We ran r²SCAN+rVV10 on the reaction SiH2(NHtBu)2 → SiH2(NHtBu)* + NHtBu* (dissociative adsorption) on pristine TiN(100) surface (lateral cell area of 1.16 nm²) (remark: its electronic state is in doubt; the saddle may be that of another motion) and found that its R(Si-N) in the transition-state geometry, bond broken is 3.53 Å and its lower bound on ν_imag at the transition state is 93 1/cm.